MgNi3P2 [C2/m] by DFT-r2SCAN -> E_f -0.61 eV/atom
ordered SrTe0.25Se0.75 [No. 160] by r²SCAN+rVV10 -> E_f -1.91 eV/atom
barium copper arsenide (BaCu4As3) [No. 123] by DFT-r2SCAN -> E_f -0.39 eV/atom
Cs-Ag-Zn compound Cs2AgZn2 [No. 166] by DFT-r2SCAN -> E_f 0.00 eV/atom
silver magnesium aluminum telluride (AgMgAlTe3) [No. 8] by r²SCAN+rVV10 -> E_f -0.58 eV/atom
Ti5CN4 [No. 12] by DFT-r2SCAN -> E_f -1.77 eV/atom
magnesium hafnium nitride (MgHf3N4) [No. 139] by DFT-r2SCAN -> E_f -1.81 eV/atom
Sn4SbSe7 [No. 164] by r²SCAN+rVV10 -> E_f -0.39 eV/atom
Sr2ZnAsN [No. 11] by r²SCAN+rVV10 -> E_f -1.02 eV/atom
GeSb2Se4 [No. 160] by r²SCAN+rVV10 -> E_f -0.23 eV/atom
Tc-Co compound Tc3Co [No. 194] by DFT-r2SCAN -> E_f 0.00 eV/atom
titanium oxide (Ti5O2) [No. 12] by DFT-r2SCAN -> E_f -1.70 eV/atom
Ti-W compound TiW [No. 65] by DFT-r2SCAN -> E_f 0.01 eV/atom
Ca2Au3In5 [Cmc21] by r²SCAN+rVV10 -> E_f -0.58 eV/atom
LiCdAlTe3 [Cm] by DFT-HSE06 -> E_f -0.75 eV/atom
calcium zinc beryllium oxide (CaZn2BeO4) [No. 121] by DFT-r2SCAN -> E_f -2.28 eV/atom